Compound & Symmetry & Method & States at the Fermi level [per eV per atom] \\
\hline
La$_{4}$PtAg$_{3}$ & Pmm2, No. 25 & r2SCAN meta-GGA & 0.88 \\
CaZn$_{2}$Al$_{2}$ & I4/mmm, No. 139 & r2SCAN meta-GGA & 0.34 \\
Cu2(SeH)Se & C2/m & r2SCAN+rVV10 & 0.46 \\
Sr$_{2}$Pd$_{4}$CuSb$_{3}$ & P-4m2, No. 115 & r2SCAN meta-GGA & 0.46 \\
FeAgZn & P4/nmm, No. 129 & r2SCAN meta-GGA & 0.43 \\
YPdAuSn & F-43m, No. 216 & r2SCAN meta-GGA & 0.34 \\
Zr2GaP & Cmcm & r2SCAN meta-GGA & 0.39 \\
SrPd4Si & Pmma & r2SCAN meta-GGA & 0.33 \\
PtVTe2 & P21/c & r2SCAN+rVV10 & 0.35 \\
Ca$_{2}$Ni$_{4}$Ge$_{3}$P & P4mm, No. 99 & r2SCAN meta-GGA & 0.57 \\
Ba2CoPdO6 & C2/m & r2SCAN+U & 0.42 \\
Sc$_{5}$P$_{4}$S & I4/m, No. 87 & r2SCAN meta-GGA & 0.19 \\
RhAuZn$_{2}$ & P4/mmm, No. 123 & r2SCAN meta-GGA & 0.32 \\
Ti$_{2}$Ni$_{9}$Si & P4/mmm, No. 123 & r2SCAN meta-GGA & 0.17 \\
Sc2Fe3Ir & P63/mmc & r2SCAN meta-GGA & 0.55 \\
Ba$_{2}$Pt$_{2}$In$_{3}$ & C2/m, No. 12 & r2SCAN meta-GGA & 0.54 \\
La4CoSb2 & I4/mmm & r2SCAN+rVV10 & 0.75 \\
Sr$_{6}$Au$_{5}$As & Immm, No. 71 & r2SCAN meta-GGA & 0.48 \\
La$_{6}$Ag$_{2}$In & Immm, No. 71 & r2SCAN meta-GGA & 1.24 \\
La$_{2}$Zn$_{3}$Ga$_{5}$ & P-4m2, No. 115 & r2SCAN meta-GGA & 0.28 \\
Ca$_{5}$Mg$_{2}$Zn & Pbam, No. 55 & r2SCAN meta-GGA & 0.82 \\
K$_{2}$Pa$_{2}$PuSe$_{6}$ & C2/m, No. 12 & r2SCAN+rVV10 & 0.36 \\
TaV$_{2}$Mo$_{6}$ & P-1, No. 2 & r2SCAN meta-GGA & 0.53 \\
CuIn$_{2}$SeS$_{3}$ & P1, No. 1 & r2SCAN meta-GGA & 0.50 \\